- cubic BN (space group F-43m), boron-site copper: DD-RSH-CAM d_min(Cu–N), q = -2 1.83 angstrom, off-center distance of the Cu dopant, charge state -2 0.01 angstrom